## ordered Hg0.5Zn0.5Te (No. 166)
PBEsol results
volume per atom: 24.8 Å³/atom